First-principles data

According to r²SCAN, Ca2N3V [C2/c] has a volumetric mass density of 3.43 g/cm³, a formation energy ΔEcp relative to the most competing phases of -144 meV/atom and an atomization energy per atom of 5.28 eV per atom.
Experimentally, GeS (Pnma) has a cohesive energy of 715 kJ/mol (heats of formation). Experimentally, GeS (amorphous) has a density of 3.31 g/cm³ (freshly precipitated powder). According to r²SCAN, germanium(II) sulfide [P42/mnm] has a volumetric mass density of 4.17 g/cm³ and an atomization energy per atom of 3.57 eV per atom.
At the r²SCAN level, As4Cs4NiPt [C2/m] shows a volumetric mass density of 5.40 g/cm³, a formation energy ΔEcp relative to the most competing phases of -3 meV/atom and an atomization energy per atom of 3.06 eV per atom.
At the r2SCAN+rVV10 level, InCrNbO7 [Pca21] shows a volumetric mass density of 5.10 g/cm³, a formation energy ΔEcp relative to the most competing phases of 106 meV/atom and an atomization energy per atom of 5.42 eV per atom.
According to r²SCAN, NbVCo2Si2 [P-4m2] has a volumetric mass density of 6.35 g/cm³, a formation energy ΔEcp relative to the most competing phases of 61 meV/atom and an atomization energy per atom of 5.54 eV per atom.
At the GGA-PBEsol level, O4TeZn [P4/m] shows a volumetric mass density of 5.07 g/cm³ and a formation energy ΔEcp relative to the most competing phases of 58 meV/atom.
At the r²SCAN level, Ge2PdTm5 [Cmcm] shows a volumetric mass density of 9.64 g/cm³, a formation energy ΔEcp relative to the most competing phases of 20 meV/atom and an electronic density of states at the Fermi level N(EF) of 0.32 per eV per atom.
According to r²SCAN, AlBi4Mn4 [I4/m] has a volumetric mass density of 8.52 g/cm³, an atomization energy per atom of 2.86 eV per atom and an electronic density of states at the Fermi level N(EF) of 0.28 per eV per atom.
According to r2SCAN+rVV10, CdMg2Se4Zn [I-42m] has a volumetric mass density of 4.39 g/cm³, a formation energy ΔEcp relative to the most competing phases of 20 meV/atom and an atomization energy per atom of 3.29 eV per atom.
According to r²SCAN, KY4Th3As6Te2 [P2/m] has a volumetric mass density of 6.65 g/cm³, a formation energy ΔEcp relative to the most competing phases of 23 meV/atom, an atomization energy per atom of 5.24 eV per atom and an electronic density of states at the Fermi level N(EF) of 0.30 per eV per atom.
At the r2SCAN+rVV10 level, Na5Li(C2O4)3 [P1] shows a volumetric mass density of 2.41 g/cm³, a formation energy ΔEcp relative to the most competing phases of 36 meV/atom and an atomization energy per atom of 5.34 eV per atom.
At the r²SCAN level, ErS3TlZn [Cmcm] shows a volumetric mass density of 6.06 g/cm³ and a formation energy ΔEcp relative to the most competing phases of 44 meV/atom.
At the r²SCAN level, Co3Th [Cmcm] (spin polarisation off) shows a volumetric mass density of 11.24 g/cm³, an atomization energy per atom of 4.79 eV per atom and an electronic density of states at the Fermi level N(EF) of 1.429 per eV per atom.
At the vdW-DF-cx level, Au7In3Pd8 [Cmmm] shows a volumetric mass density of 14.51 g/cm³, a formation energy ΔEcp relative to the most competing phases of 16 meV/atom and an electronic density of states at the Fermi level N(EF) of 0.30 per eV per atom.
At the r2SCAN+rVV10 level, BiLaO2Te [Cmcm] shows a volumetric mass density of 8.00 g/cm³ and an atomization energy per atom of 5.15 eV per atom.
According to r²SCAN, MnRhTi2 [Fm-3m] has a volumetric mass density of 7.61 g/cm³, an atomization energy per atom of 5.03 eV per atom and an electronic density of states at the Fermi level N(EF) of 0.235 per eV per atom.
According to r²SCAN, N14Re7Zr2 [Amm2] has a volumetric mass density of 10.46 g/cm³, a formation energy ΔEcp relative to the most competing phases of -4 meV/atom, an atomization energy per atom of 6.20 eV per atom and an electronic density of states at the Fermi level N(EF) of 0.11 per eV per atom.
At the r²SCAN level, B35CuHf18 [P-6m2] (spin polarisation off) shows a volumetric mass density of 11.19 g/cm³, an atomization energy per atom of 7.23 eV per atom and an electronic density of states at the Fermi level N(EF) of 0.074 per eV per atom.
Experimentally, Al2Te3 (hexagonal, P63mc) has a density of 4.5 g/cm³. Experimentally, Al2Te3 (phase not stated) has a cohesive energy of 3.36 eV per atom (heats of formation). At the r2SCAN+rVV10 level, aluminium telluride [Cc] shows a volumetric mass density of 4.54 g/cm³, a formation energy ΔEcp relative to the most competing phases of 7 meV/atom and an atomization energy per atom of 3.50 eV per atom.
At the r²SCAN level, AsBaTc3Zr4 [P4/nmm] shows a volumetric mass density of 6.72 g/cm³, a formation energy ΔEcp relative to the most competing phases of 36 meV/atom, an atomization energy per atom of 5.76 eV per atom and an electronic density of states at the Fermi level N(EF) of 0.51 per eV per atom.
At the r²SCAN level, Ni2PtRhO8 [P2/m] shows a volumetric mass density of 7.85 g/cm³, a formation energy ΔEcp relative to the most competing phases of 55 meV/atom, an atomization energy per atom of 4.39 eV per atom and an electronic density of states at the Fermi level N(EF) of 0.40 per eV per atom.
According to r2SCAN+rVV10, CsGaSe3 [P21/c] has a volumetric mass density of 4.61 g/cm³, a formation energy ΔEcp relative to the most competing phases of 5 meV/atom and an atomization energy per atom of 3.32 eV per atom.
At the r²SCAN level, O32ReSb12Ta3 [P1] shows a volumetric mass density of 7.02 g/cm³ and an atomization energy per atom of 4.98 eV per atom.
According to r²SCAN, K3Po2Sc3Se4 [C2/m] has a volumetric mass density of 4.69 g/cm³, a formation energy ΔEcp relative to the most competing phases of 32 meV/atom and an atomization energy per atom of 4.05 eV per atom.
According to r²SCAN, CrGe8Na2Te11 [P1] has a volumetric mass density of 5.71 g/cm³, a formation energy ΔEcp relative to the most competing phases of 84 meV/atom, an atomization energy per atom of 3.00 eV per atom and an electronic density of states at the Fermi level N(EF) of 0.32 per eV per atom.
According to r²SCAN, Ni2SiP3 [P21] has a volumetric mass density of 4.82 g/cm³, a formation energy ΔEcp relative to the most competing phases of 136 meV/atom, an atomization energy per atom of 4.31 eV per atom and an electronic density of states at the Fermi level N(EF) of 0.24 per eV per atom.
According to r2SCAN+rVV10, CsMgSiTe3 [P-31m] has a volumetric mass density of 4.36 g/cm³, a formation energy ΔEcp relative to the most competing phases of 2 meV/atom and an atomization energy per atom of 3.29 eV per atom.
At the r2SCAN+rVV10 level, Mg3HgSe4 [Pm-3m] shows a volumetric mass density of 5.75 g/cm³, a formation energy ΔEcp relative to the most competing phases of 64 meV/atom, an atomization energy per atom of 3.23 eV per atom and an electronic density of states at the Fermi level N(EF) of 0.12 per eV per atom.
At the r2SCAN+rVV10 level, BeSnP2 [I-42d] shows a volumetric mass density of 3.99 g/cm³, a formation energy ΔEcp relative to the most competing phases of 0 meV/atom and an atomization energy per atom of 3.91 eV per atom.
According to r2SCAN+rVV10, Ba2O3Y [P-3m1] has a volumetric mass density of 6.39 g/cm³, a formation energy ΔEcp relative to the most competing phases of 91 meV/atom, an atomization energy per atom of 5.87 eV per atom and an electronic density of states at the Fermi level N(EF) of 0.24 per eV per atom.
At the HSE level, Co2LaO8PrSrTh [P4bm] shows a volumetric mass density of 7.08 g/cm³.
According to r2SCAN+rVV10, F2LaSe2Y [R-3m] has a volumetric mass density of 5.07 g/cm³, a formation energy ΔEcp relative to the most competing phases of 72 meV/atom and an atomization energy per atom of 5.87 eV per atom.